BaSr3In6Ga2Ge15 (space group R3), temperature: 300; Boltzmann equation in r²SCAN; ratio of the best direction's lattice thermal conductivity to the worst's at 300 K by the Boltzmann equation in r2SCAN: 1.00; mean width of the phonons, as a share of their frequency, at 300 K by the Boltzmann equation in r2SCAN: 3.84 %; share of the lattice thermal conductivity that is tunnelling between modes at 300 K by the Boltzmann equation in r2SCAN: 51.69 %
Ba9Cd4Sb8Te (space group Pmc21); Boltzmann equation in r²SCAN+rVV10; ratio of the best direction's lattice thermal conductivity to the worst's at 300 K by the Boltzmann equation in r2SCAN: 2.06; lattice thermal conductivity in its worst direction at 300 K by the Boltzmann equation in r2SCAN: 0.34 W/(m K); mean width of the phonons, as a share of their frequency, in r2SCAN with dispersion forces at 300 K: 3.2 %; mean lattice thermal conductivity at 300 K by the Boltzmann equation in r2SCAN: 0.46 W/(m K)
ZnSb2 (zinc antimonide) (space group C2/c); Boltzmann equation in r²SCAN (remark: without scattering by electrons); ratio of the best direction's lattice thermal conductivity to the worst's at 300 K by the Boltzmann equation in r2SCAN: 1.13; lattice thermal conductivity in its worst direction at 300 K by the Boltzmann equation in r2SCAN: 8.53 W/(m K); mean lattice thermal conductivity at 300 K by the Boltzmann equation in r2SCAN: 9.12 W/(m K)
VS3 (space group P21/m); Boltzmann equation in r²SCAN+rVV10 (remark: without scattering by spins); ratio of the best direction's lattice thermal conductivity to the worst's at 300 K by the Boltzmann equation in r2SCAN: 10.54; lattice thermal conductivity in its worst direction at 300 K by the Boltzmann equation in r2SCAN: 1.25 W/(m K); mean lattice thermal conductivity in r2SCAN with dispersion forces at 300 K: 7.9 W/(m K)
Mg3IrO6 (magnesium iridium oxide) (space group R-3); Boltzmann equation in r²SCAN (remark: without scattering by spins); ratio of the best direction's lattice thermal conductivity to the worst's at 300 K by the Boltzmann equation in r2SCAN: 1.09; lattice thermal conductivity in its worst direction at 300 K by the Boltzmann equation in r2SCAN: 5.12 W/(m K); mean lattice thermal conductivity at 300 K by the Boltzmann equation in r2SCAN: 5.43 W/(m K)
Cs2Rb8Cr11Te16 (cesium rubidium chromium telluride) (space group Cm); Boltzmann equation in r²SCAN (remark: without scattering by spins); ratio of the best direction's lattice thermal conductivity to the worst's at 300 K by the Boltzmann equation in r2SCAN: 2.33; lattice thermal conductivity in its worst direction at 300 K by the Boltzmann equation in r2SCAN: 0.15 W/(m K); mean lattice thermal conductivity at 300 K by the Boltzmann equation in r2SCAN: 0.26 W/(m K)
ZnRuO4 (space group P2/c); Boltzmann equation in r²SCAN (remark: without scattering by spins); ratio of the best direction's lattice thermal conductivity to the worst's at 300 K by the Boltzmann equation in r2SCAN: 2.16; lattice thermal conductivity in its worst direction at 300 K by the Boltzmann equation in r2SCAN: 3.49 W/(m K); mean lattice thermal conductivity at 300 K by the Boltzmann equation in r2SCAN: 5.10 W/(m K)
BaMgHgSb2 (barium magnesium mercury antimonide) (space group P3m1); Boltzmann equation in r²SCAN+rVV10 (remark: without scattering by electrons); ratio of the best direction's lattice thermal conductivity to the worst's at 300 K by the Boltzmann equation in r2SCAN: 1.67; lattice thermal conductivity in its worst direction at 300 K by the Boltzmann equation in r2SCAN: 1.02 W/(m K); mean lattice thermal conductivity at 300 K by the Boltzmann equation in r2SCAN: 1.48 W/(m K)
ordered Cs2SnBr1.5Cl4.5 (space group Cmm2), temperature: 300; Boltzmann equation in r²SCAN; ratio of the best direction's lattice thermal conductivity to the worst's at 300 K by the Boltzmann equation in r2SCAN: 1.06; mean width of the phonons, as a share of their frequency, at 300 K by the Boltzmann equation in r2SCAN: 7.48 %; share of the lattice thermal conductivity that is tunnelling between modes at 300 K by the Boltzmann equation in r2SCAN: 31.07 %
Al6TeO12 (space group C2/m); Boltzmann equation in r²SCAN; ratio of the best direction's lattice thermal conductivity to the worst's at 300 K by the Boltzmann equation in r2SCAN: 1.67; lattice thermal conductivity in r2SCAN at 300 K in the worst direction: 9.20 W/(m K); mean width of the phonons, as a share of their frequency, at 300 K by the Boltzmann equation in r2SCAN: 0.83 %; mean lattice thermal conductivity at 300 K by the Boltzmann equation in r2SCAN: 12.30 W/(m K)
LiY3MgAs4 (lithium yttrium magnesium arsenide) (space group R3m); Boltzmann equation in r²SCAN+rVV10 (remark: without scattering by electrons; metallic, and in good metals electrons carry most of the heat; the lattice part leaves out scattering by electrons, so may be too high); ratio of the best direction's lattice thermal conductivity to the worst's at 300 K by the Boltzmann equation in r2SCAN: 1.70; lattice thermal conductivity in its worst direction at 300 K by the Boltzmann equation in r2SCAN: 7.58 W/(m K); mean lattice thermal conductivity in r2SCAN with dispersion forces at 300 K: 11.1 W/(m K)
Mg2HgS3 (magnesium mercury sulfide) (space group Fdd2); Boltzmann equation in r²SCAN; ratio of the best direction's lattice thermal conductivity to the worst's at 300 K by the Boltzmann equation in r2SCAN: 1.04; lattice thermal conductivity in its worst direction at 300 K by the Boltzmann equation in r2SCAN: 1.66 W/(m K); mean width of the phonons, as a share of their frequency, at 300 K by the Boltzmann equation in r2SCAN: 2.37 %; mean lattice thermal conductivity at 300 K by the Boltzmann equation in r2SCAN: 1.70 W/(m K)